DFT results

crystal & symmetry & theory & result \\
\hline
Zr$_{6}$ZnIn$_{5}$ & Cmmm, No. 65 & r2SCAN & ε$_{2}$^inter(3 eV) 16; ε$_{2}$^inter(5 eV) 12 \\
Mg$_{3}$Au$_{4}$Ge & R-3m, No. 166 & r2SCAN & formation enthalpy -0.40 eV atom⁻¹ \\
Rh2IrO6 & Pnnm & HSE06 & calculated band gap E$_{g}$ 0.00 eV \\
ordered Ni$_{2}$Sb$_{0.5}$As$_{0.5}$ & Imma, No. 74 & r2SCAN & ε$_{2}$^inter(3 eV) 11; ε$_{2}$^inter(5 eV) 10 \\
Sr3AgSbO6 & R-3c & r2SCAN + spin-orbit coupling & magnitude of the valence-band spin splitting 0.00 meV; valence-band linear Rashba/Dresselhaus spin-splitting coefficient 0.00 eV Å; spin splitting Δ$_{CB}$ 0.00 meV; CB spin-splitting coefficient α 0.00 eV Å \\
Y$_{4}$TiO$_{4}$Se$_{4}$ & C2/m, No. 12 & r2SCAN & elastic constant C$_{44}$ 42.9 GPa; elastic constant C$_{55}$ 42.8 GPa; elastic constant C$_{66}$ 35.2 GPa; elastic constant C$_{15}$ 5.3 GPa; elastic constant C$_{25}$ -2.5 GPa; elastic constant C$_{35}$ 13.6 GPa \\
MgFe$_{2}$Br$_{8}$ & C2/m, No. 12 & r2SCAN+U+rVV10 & energy offset ΔE to the next same-spin valence band 0.00 eV \\
SmPtAl & Pnma, No. 62 & r2SCAN & average volume per atom 20.3 Å3/atom \\
Tm$_{2}$Mo$_{2}$C$_{3}$ & C2/m, No. 12 & r2SCAN & elastic constant C$_{11}$ 338 GPa; elastic constant C$_{12}$ 110 GPa; elastic constant C$_{13}$ 112 GPa; elastic constant C$_{22}$ 310 GPa; elastic constant C$_{23}$ 92.9 GPa; elastic constant C$_{33}$ 292 GPa \\
ThRuSi3 & I4mm & r2SCAN & formation enthalpy -0.75 eV atom⁻¹ \\
Sc$_{5}$ZnIn$_{3}$ & P6$_{3}$/mcm, No. 193 & r2SCAN & modulus of rigidity 48.8 GPa; Young's modulus 119 GPa; ν 0.22; ρ$_{calc}$ 5.26 g/cm^3; bulk modulus (K) 71.5 GPa; A$_{U}$ 0.12 \\
YPd2GaSi & P4/nmm & r2SCAN & electric field gradient (EFG) V$_{zz}$ at silicon nuclei -0.71 ×10²¹ V/m²; Si quadrupolar asymmetry parameter η$_{Q}$ 0.00 \\
RhAsS & Pmn2$_{1}$, No. 31 & r2SCAN & As–S nearest-neighbor distance 2.31 angstrom; Rh–S nearest-neighbor distance 2.39 angstrom \\
TlBiZnCl$_{6}$ & P-31c, No. 163 & r2SCAN+rVV10 & 3d orbital population per Zn atom (occupied states) 10; barycentre of the filled part of the Zn 3d band referenced to the valence band edge E$_{v}$ -5.51 eV; 3p orbital population per Cl atom (occupied states) 5.5; barycentre of the filled part of the Cl 3p band referenced to the valence band edge E$_{v}$ -2.08 eV \\
NiMn$_{2}$(PO$_{4}$)$_{3}$ & C2, No. 5 & r2SCAN+U & 3d orbital population per Ni atom (occupied states) 8.2; barycentre of the filled part of the Ni 3d band referenced to the valence band edge E$_{v}$ -3.62 eV; 3d orbital population per Mn atom (occupied states) 4.8; barycentre of the filled part of the Mn 3d band referenced to the valence band edge E$_{v}$ -4.49 eV; 3p orbital population per P atom (occupied states) 1.0; barycentre of the filled part of the P 3p band referenced to the valence band edge E$_{v}$ -6.09 eV \\
Fe$_{2}$NbAl & P4/mmm, No. 123 & r2SCAN & σ$_{abs}$/V for a small spherical nanoparticle in water at λ = 400–700 nm 11 μm²/μm³; σ$_{abs}$/V for a small spherical nanoparticle in water at λ = 700–1350 nm 3.3 μm²/μm³ \\